HSE06 at r²SCAN's lattice run on β-Ga2O3 (C2/m), interstitial N, charge +2, C1 symmetry, local vibrational mode: the 2nd highest of 2 (remark: its lab check passed, but had no case like this) finished: harmonic wavenumber = 1084 cm-1
DFT-HSE06 run on quartz (SiO2) (No. 154), Al at the Si position next to F at the O position, charge +1, spin 1/2, about C1 symmetry, nucleus: O with 2 Si at 1.60 to 1.62 Å, 5.03 Å from the atom with the most spin (remark: HSE06, which gave the structure, may spread the hole too far) finished: ¹⁷O principal hyperfine coupling constant (smallest in magnitude) = -1.07 MHz, ¹⁷O HFC principal value Aii (second largest in magnitude) = -1.33 MHz, ¹⁷O principal hyperfine coupling constant (largest in magnitude) = -10.9 MHz, core spin-polarisation contribution to A_iso(¹⁷O) = 2.60 MHz
DFT-r2SCAN run on self-trapped-hole peroxide center with net charge +2 in amorphous In-Ga mixed oxide ([In]:[Ga] = 1:1), on atoms within a few Å of an O site at the top of the valence band, originally bonded to Ga at 1.82 Å, Ga at 1.88 Å, In at 2.26 Å, Fermi level at the conduction band minimum, against the perfect film (remark: a learned potential made the glass; not checked against measurements, and a related check on crystals missed; one site in one model) finished: formation energy in charge state +2 = 3.37 eV
HSE06 on r²SCAN geometries run on amorphous oxide with a metal composition of In:Ga:Zn = 2:1:1, O atom (bonded to 4 In at 2.13 to 2.29 Å), defect-free, quenched sample 3 (remark: such values missed their lab check; a learned potential made the glass) finished: ¹⁷O quadrupole coupling constant (C_Q) = -2.13 MHz
PBEsol on HSE06 geometries run on SiO2/Si0.75Ge0.25(001) stack with the Si0.75Ge0.25 coherently strained to silicon, Si dangling bond (backed by two Si and one Ge, a model of the Pb1 centre) (charge 0; spin moment 1 μB; 1.0 Å into the Si0.75Ge0.25 from the interface; nearest its centre are Si at 0.0 Å, Si at 2.3 Å and Si at 2.3 Å) in a stack (remark: atoms' shifts narrowly missed their lab check; one small model of the interface; the alloy is an ordered stand-in) finished: initial-state contribution to the defect-induced Si 2p binding-energy shift of an atom 0.0 Å from the defect's center = 0.21 eV, defect-induced initial-state Si 2p binding-energy shift averaged over 2 atoms 2.3 Å from the defect center = 0.03 eV, initial-state contribution to the defect-induced Ge 2p binding-energy shift of an atom 2.4 Å from the defect's center = 0.04 eV, initial-state contribution to the defect-induced O 1s binding-energy shift of an atom 3.2 Å from the defect's center = -0.04 eV, defect-induced initial-state O 1s binding-energy shift averaged over 2 atoms 3.3 Å from the defect center = 0.03 eV, initial-state contribution to the defect-induced O 1s binding-energy shift of an atom 3.4 Å from the defect's center = 0.01 eV
DFT-HSE06 run on sapphire (Al2O3), As at the O position, charge 0, spin 1/2, about C2 symmetry, nucleus: O with 4 Al at 1.86 to 2.05 Å, 2.74 Å from the atom with the most spin, mean of 2 alike finished: Np↑ − Np↓ in the atom's PAW sphere = 0.019 electrons
r²SCAN ΔSCF run on underdense amorphous InGaZnO4 of density 4.75 g/cm³, In atom (with a share of the trapped electrons; neighbours O at 2.11, 2.11 and 2.17 Å; nearest metal Ga at 2.68 Å; 1.59 Å from the defect) at an O vacancy (charge 0; the missing O was bonded to 1 In and 2 Ga; nearest metals In at 1.6 Å, Ga at 1.6 Å, Ga at 2.5 Å, Ga at 3.3 Å and Ga at 3.6 Å) (remark: not checked against measurements; a learned potential made the glass; includes a lasting rearrangement of the glass) finished: EB(In 3d) − ⟨EB(In 3d, defect-free film)⟩ = -0.49 eV
HSE06 on r²SCAN geometries run on amorphous oxide with a metal composition of In:Ga:Zn = 2:1:3, O atom (bonded to 1 In and 3 Zn at 1.90 to 2.50 Å), defect-free, quenched sample 1 (remark: such values missed their lab check; a learned potential made the glass) finished: ¹⁷O quadrupole coupling constant (C_Q) = 3.11 MHz
r²SCAN + Landauer transport run on superlattice extrinsic stacking fault on (1 1 1) with displacement vector 1/3[-1 -1 2] on each of two planes in L12 Al3Sc (remark: this method missed its lab check on pure metals' clean boundaries) finished: RA product = 0.845 fΩ m², average reflection probability R = 31.5 %, ballistic Landauer conductance per unit area = 0.3724 ×10¹⁵ S/m²
a mean-field microkinetic model on r²SCAN+rVV10//rev-vdW-DF2 (worse than guessing on published processes) run on thermal ALD of Mo on Mo(110) from Mo((CH3)3CN)2(N(CH3)2)2, then HI, then H2, doses: 10 Pa for 2 s then 100 Pa for 10 s then 100 Pa for 10 s, with 5 s purges (remark: this model missed its lab check; the model has no sink for the precursor's carbon, so any that stays limits growth; no growth of Mo, with solid MoC favoured; that may be false, as this functional puts deposition too far uphill; not yet steady) finished: net Mo deposition per ALD cycle at 400 °C = 0.00 atoms/nm²
PBEsol ΔSCF on r²SCAN+rVV10 geometries run on clean Ru(0001) surface, surface Ru atom (bonded to 9 Ru, and to C of the adsorbate; 0.1 Å above the adsorbate-free surface's top heavy atom) beside the adsorbed product of the step Cu(acac)2 → Cu(acac)* + acac*, coverage 0.99 per nm² (remark: its lab check passed, but had no case like this; the product may have lower forms) finished: Ru 3d5/2 XPS peak position on a Fermi-referenced binding-energy scale calibrated with one measured line = 279.76 eV, Ru 3d5/2 BE shift from the substrate signal = -0.23 eV
r²SCAN+rVV10 run on non-crystalline SiC hydrogenated to 42 at.% H (cell formula Si40C44H60), one CO2 molecule, at one cell's bottleneck, centred 1.45 Å from the nearest atom of the undisturbed glass, closest contact O to H 2.07 Å, at the transition state (remark: the glass is a bond-switching model; for the intact gas, which may also react with the glass; the barrier is only a lower bound for its path) finished: net molecular charge (Bader) = -0.09 e, maximum intramolecular bond length d_max = 1.169 Å, maximum host-atom displacement = 1.73 Å, deformation energy of the glass = 0.88 eV
RPBE on r²SCAN+rVV10 geometries run on single Sr atom on freestanding 1H-phase MoS2 monolayer with two S vacancies on opposite faces at nearest sites (remark: the same calculation in r2SCAN+rVV10 missed its lab check) finished: E_sheet + E_free atom − E_sheet+atom at the most stable site = 2.89 eV, ΔETS for atom permeation, referenced to the gas-phase atom = 4.47 eV, ΔE at the most stable site, relative to an adatom on the defect-free sheet = -2.35 eV, ETS for penetration vs. adatom on the pristine sheet = 5.02 eV
HSE06 ΔSCF on r²SCAN geometries run on O1 Zn1, vacancy on the Zn sublattice next to interstitial H, charge -1, atom: O with 1 H at 0.98 Å and 3 Zn at 2.03 to 2.04 Å, 1.0 Å from the defect (remark: such values missed their lab check) finished: O 1s binding energy shift with respect to the pristine bulk = 1.47 eV
ωB97M-V//r²SCAN+rVV10 run on tBuOH adsorbed on fluorinated monoclinic HfO2(-111), with 18.3 F per nm², coverage 0.76 per nm², intact (remark: not checked against measurements; the surface is metastable, as it has a lower form; a bond of the surface opens) finished: binding energy to the surface (negative if bound) = -1.44 eV
ωB97M-V//ωB97X-D3(BJ) run on gas-phase reaction AlCl2(NSi2H6)⁺ → AlCl(NSi2H6)⁺ (rearranged) + Cl (remark: not checked against measurements) finished: reaction energy for dissociation at 0 K = 2.40 eV